Simulation summary

PET-MAD-S 1.6 (machine-learned potential) predicts that the neutral palladium vacancy (next to 2 Au, 8 Pd and 2 Sn) in Pd-Au-Sn compound Pd8AuSn2 (Immm, orthorhombic) (33-atom cell, μi = μi(pure element)) has a ΔEf of 1.03 eV.